Calculations on Cs3GaF6 (P-1, triclinic) with r2SCAN yield a Debye temperature from elastic constants of 134.9 K.